First-principles data

[r2SCAN] NdNi4In [F-43m]: heat of formation = -0.29 eV atom⁻¹
[r2SCAN] LaIrSi₃ [#107]: heat of formation = -0.89 eV atom⁻¹